First-principles data

| Formula | Space group | Functional | Energy relative to the composition-weighted average of ZnS and CdS in their F-43m forms [meV atom⁻¹] |
|---|---|---|---|
| ZnCd3S4 | P-43m, #215 | AM05 | 10.28 |